First-principles data

rev-vdW-DF2 run on N loss from TiNI* to give TiI* and N* on N/Ti-terminated TiN(100) finished: Ti-N distance in the transition state (breaking bond) = 3.59 Å, magnitude of the transition state's imaginary frequency (rigid slab) = 9 cm-1, net Bader charge on the adsorbate in the transition state = -0.50 e, zero-point correction to the forward barrier = -0.01 eV